Calculated properties

Crystal; System; Method; Remark; Quadrupole coupling C_Q of ¹⁷O [MHz]
low-density a-InGaZnO4 (ρ = 5.53 g/cm³); O atom (bonded to 2 In and 2 Zn at 1.96 to 2.17 Å), defect-free, melt-quenched sample 1; HSE06 on r2SCAN geometries; "such values missed their lab check; a learned potential made the glass"; 3.46